r2SCAN + spin-orbit coupling run on Bi6GeTi10 in P-31m, No. 162 finished: magnetocrystalline anisotropy energy per unit volume = -0.15 MJ/m³, magnetocrystalline anisotropy energy = -0.076 meV per magnetic atom
r2SCAN + spin-orbit coupling run on intermetallic CrMnNi2 in I-4m2, No. 119 finished: magnetocrystalline anisotropy energy per unit volume = 0.14 MJ/m³, magnetocrystalline anisotropy energy = 0.021 meV per magnetic atom, μ₀H_a = 1.4 T, magnetic hardness parameter √(K/(μ₀M_s²)) = 1.65, BH_max limit = 13 kJ/m³
r2SCAN + spin-orbit coupling run on MnNb3Se6 (manganese niobium selenide) in P6322, No. 182 finished: magnetocrystalline anisotropy energy per unit volume = -0.35 MJ/m³, magnetocrystalline anisotropy energy = -0.46 meV per magnetic atom
r2SCAN + spin-orbit coupling run on intermetallic FeCo2Pt9 in P4/mmm, No. 123 finished: magnetocrystalline anisotropy energy per unit volume = 0.060 MJ/m³, magnetocrystalline anisotropy energy = 0.022 meV per magnetic atom
r2SCAN + spin-orbit coupling run on intermetallic LaCoNi in Imma, No. 74 finished: magnetocrystalline anisotropy energy per unit volume = 0.35 MJ/m³, magnetocrystalline anisotropy energy = 0.11 meV per magnetic atom
r2SCAN + spin-orbit coupling run on intermetallic NbCrPd6 in P4/mmm, No. 123 finished: magnetocrystalline anisotropy energy per unit volume = 0.14 MJ/m³, magnetocrystalline anisotropy energy = 0.11 meV per magnetic atom
r2SCAN + spin-orbit coupling run on intermetallic V3Ni5 in Cmmm, No. 65 finished: magnetocrystalline anisotropy energy per unit volume = 0.0038 MJ/m³, magnetocrystalline anisotropy energy = 0.0011 meV per magnetic atom
r2SCAN + spin-orbit coupling run on InVMo2O8 (indium vanadium molybdenum oxide) in P-3m1, No. 164 finished: magnetocrystalline anisotropy energy per unit volume = -0.11 MJ/m³, magnetocrystalline anisotropy energy = -0.14 meV per magnetic atom
r2SCAN + spin-orbit coupling run on GdScO3 (gadolinium scandium oxide) in R-3, No. 148 finished: magnetocrystalline anisotropy energy per unit volume = 0.21 MJ/m³, magnetocrystalline anisotropy energy = 0.087 meV per magnetic atom
r2SCAN + spin-orbit coupling run on intermetallic Cr3Ru in P4/mmm, No. 123 finished: magnetocrystalline anisotropy energy per unit volume = -2.13 MJ/m³, magnetocrystalline anisotropy energy = -0.23 meV per magnetic atom
r2SCAN + spin-orbit coupling run on intermetallic TiCrPd6 in P4/mmm, No. 123 finished: magnetocrystalline anisotropy energy per unit volume = 0.069 MJ/m³, magnetocrystalline anisotropy energy = 0.051 meV per magnetic atom
r2SCAN + spin-orbit coupling run on ZrMn6Sn4Ge2 in P6/mmm finished: magnetocrystalline anisotropy energy per unit volume = -0.17 MJ/m³, magnetocrystalline anisotropy energy = -0.040 meV per magnetic atom
r2SCAN + spin-orbit coupling run on NiRhVS4 (nickel rhodium vanadium sulfide) in Imma, No. 74 finished: magnetocrystalline anisotropy energy per unit volume = 0.047 MJ/m³, magnetocrystalline anisotropy energy = 0.017 meV per magnetic atom
r2SCAN + spin-orbit coupling run on EuLi2S4Si in I-42m, No. 121 finished: magnetocrystalline anisotropy energy per unit volume = -0.54 MJ/m³, magnetocrystalline anisotropy energy = -0.54 meV per magnetic atom
r2SCAN + spin-orbit coupling run on NbMnAs (niobium manganese arsenide) in Pnma, No. 62 finished: magnetocrystalline anisotropy energy per unit volume = 0.072 MJ/m³, magnetocrystalline anisotropy energy = 0.020 meV per magnetic atom
r2SCAN + spin-orbit coupling run on V6FeAl in Amm2 finished: magnetocrystalline anisotropy energy per unit volume = 0.012 MJ/m³, magnetocrystalline anisotropy energy = 0.0013 meV per magnetic atom